Simulation summary

* Si(100)-(2×1) with one H on each dimer atom and adsorbed CH$_3$F, 0.85 intact molecules per nm²: r2SCAN+rVV10 minimum nonbonded F(ads)···Si(surf) distance 3.17 Å, largest change in C-F bond length on adsorption 0.009 Å, largest change in C-H bond length on adsorption -0.001 Å
* bare W(110), reaction HexSH → C6H13S* + H* (by S-H scission; HexSH = hexanethiol), 1.13 nm² cell, gas at 10 Pa: transition-state theory on optB88-vdW//r2SCAN+rVV10 (remark: r2SCAN+rVV10 missed its lab check on sticking probabilities; an upper limit; no saddle was found) common logarithm of the net per-site reaction rate in s⁻¹ at 150 °C, competition from other reactions ignored 4.4, common logarithm of the net per-site reaction rate in s⁻¹ at 250 °C, competition from other reactions ignored 4.3, common logarithm of the net per-site reaction rate in s⁻¹ at 350 °C, competition from other reactions ignored 4.3, common logarithm of the net per-site reaction rate in s⁻¹ at 450 °C, competition from other reactions ignored 4.3
* gaseous CoF2, name: cobalt difluoride: ωB97X-D3(BJ) Co partial atomic charge (Hirshfeld) 0.65 e, Hirshfeld atomic charge of each F -0.33 e, Co Hirshfeld spin population 2.77, Hirshfeld spin population on each F atom 0.12
* α-cristobalite SiO2(101) with 4.9 single silanols per nm², reaction O-MoCl3(OH)* + H2O → O-MoCl2(OH)2* + HCl (co-reactant's ligand exchange; following O-H* + MoCl5 → O-MoCl4* + HCl and then O-MoCl4* + H2O → O-MoCl3(OH)* + HCl; the grafted Mo is bonded to one O of the surface), 1.63 nm² cell: HSE06-D3(BJ)//r2SCAN+rVV10 with a CCSD(T) cluster correction (remark: r2SCAN+rVV10 missed its lab check on barriers) energy barrier measured from the adsorbed state 1.06 eV, E$_{TS}$ − E(separated reactants) 0.01 eV, E$_a$,rev (from adsorbed products) 0.29 eV, energetic span of the reaction path, desorption included (largest rise from any state to a later one) 1.25 eV